DFT results

Task: estimate the PBEsol result for the (001) surface of B20 MnSi (P213) (4.5 Å film).
Answer: net spin moment 1.08 μB/atom

Task: estimate the PBE result for magnesium at the aluminum position (Mg_Al) (site 2 of 2) in InGaAl2N4 (Pm, monoclinic) (1 in 8).
Answer: cell parameter a 5.323 Å, lattice parameter b 3.248 Å, lattice constant c 5.704 Å, doped-site bond distance d_avg, averaged over the 4 nearest neighbours 2.101 Å and relative change in mean atomic volume 1.160 %

Q: What does revPBE give for the monoclinic HfO2(010) surface (10.3 Å film)?
A: The conduction band minimum below the vacuum level is 1.67 eV.
When HfO2 (phase not stated) is measured, the electron affinity is 2.5 eV.

Task: estimate the LDA result for the (0001) surface of rhombohedral Bi (R-3m) (15.3 Å film).
Answer: E_vac − E_F 4.34 eV
In experiments on Bi (R-3m), the work function is 4.4 eV (average of many determinations).

Task: estimate the r²SCAN+D3(BJ) result for a neutral vacancy on the nitrogen sublattice (V_N) (site 2 of 3) in AlB5N3P3 (Cm, monoclinic) (36-atom cell, from the pure elements) (remark: doubtful: it includes the strain energy of another functional's geometry).
Answer: defect formation energy 3.97 eV

Q: What does PET-OMAD-S (machine-learned potential) give for the ZnSe(110) surface (10.1 Å film)?
A: The surface energy per unit area is 0.40 J/m2.
When it is measured, the surface energy is 0.6 J/m² ((110) face, fracture energy, fracture experiments).

Task: estimate the PBE result for the GaSb(110) surface (17.1 Å film) (remark: doubtful: it includes the strain energy of another functional's geometry).
Answer: surface energy per unit area 0.44 J/m2

Q: What does PBE give for a sheet of 2H-WSSe (P63mc) (1 layer) (remark: doubtful)?
A: The direction-averaged hole mass m_h (harmonic mean) is 0.440 m_e.